Computed values

Ga₅Al₃As₄Sb₄ (#8), -1% [100] uniaxial strain by RPBE => theoretical bandgap 0.00 eV